First-principles data

We ran r2SCAN meta-GGA on Al3NO7 (R3m) (remark: doubtful) and found that its hole mass (harmonic mean over directions) is 3.427 m_e. When ScHfNO2 (I212121) (under biaxial strain of -1% in the (001) plane) is calculated with GGA-PBEsol, the hole mass (harmonic mean over directions) is 0.951 m_e, the energy relative to the unstrained cell is 3.335 meV/atom and the mean in-plane stress, positive in tension is -4.242 GPa. We ran TM on AuAlO2 (Pna21) (in the unit cell of AgAlO2) and found that its hole mass (harmonic mean over directions) is 2.150 m_e. When Sr2PtO4 (Cmmm) is calculated with GGA-PBEsol, the hole mass (harmonic mean over directions) is 1.407 m_e, the shear modulus (Hill average) is 44.14 GPa, the Young's modulus (Hill average) is 115.2 GPa, the Poisson's ratio (Hill average) is 0.304 and the longitudinal speed of sound in a polycrystal is 5.034 km/s.